free-standing HfO2 slab (parent phase: monoclinic P21/c, orientation: (001), cation layers: 6), 2×1 cell, bare, 1 Ce_Hf per 53 Å² cell, dopants in the middle layers; r²SCAN+rVV10 (remark: not checked against measurements); E_sol per Ce (fluorite CeO2 → monoclinic HfO2): 0.886 eV per Ce; unsigned change in vacuum-level step relative to the undoped film: 0.00 eV